First-principles data

## NbW9 (P-1), (01-1) surface
DFT (r2SCAN) results
electron work function: 4.0 eV